Computed values

HSE06 gives Cu₂Ga₂SeSTe₂ (C2) a calculated bandgap energy of 1.31 eV. GFN1-xTB (tight binding) predicts that rhombohedral WS₂ (+1% [112̄0] uniaxial strain) (remark: doubtful: it relaxed to a cell whose proportions differ from the given one's by over 8%) has a calculated bandgap energy of 1.73 eV. In experiments on unstrained WS2 (3R, R3m), the optical gap is 2.07 eV. LDA gives Rh₇Ga (Fm3̄m) (+2.4% [001] uniaxial strain) a calculated bandgap energy of 0.00 eV. HSE06 gives InGaSSe (C2/m) a calculated bandgap energy of 1.81 eV. HSE06 gives Mg₃Zn₂O₅ (C2/m) (biaxial ε∥ = -0.75%, (010) plane) a calculated bandgap energy of 4.54 eV. HSE06 gives YMnFeSi₂ (I4̄m2) a calculated bandgap energy of 0.00 eV. r2SCAN+rVV10+SOC predicts that MoWN₄ (Pmm2) has a calculated bandgap energy of 1.03 eV. rVV10 predicts that Mg3CdAt8 (I-42m) has a calculated bandgap energy of 1.46 eV. r2SCAN+D3(BJ)-ATM gives K₂ScSbTe₃S (Pm) (+2.4% [001] uniaxial strain, lateral dimensions fixed) a calculated bandgap energy of 1.66 eV. MS-PBEl gives CoB (P63/mmc) a calculated bandgap energy of 0.00 eV. In experiments on CoB (Pnma), the band gap is 0 eV (a metal, no gap). AM05 predicts that rhombohedral KNbO₃ (R3m) (+0.5% [11̄00] uniaxial strain) (remark: doubtful: the cells may differ in a second way, such as a distortion that only some of them made, so their differences needn't come from the stated change) has a calculated bandgap energy of 2.25 eV. HSE06 gives Sn5GeSi4C2 (Cm) a calculated bandgap energy of 0.00 eV.